DFT-PBEsol run on ZrTiC (R3m, No. 160) finished: lattice constant a = 3.186 Å, lattice constant c = 15.10 Å, density = 5.673 g/cm³, mean distance to the nearest neighbour = 2.167 Å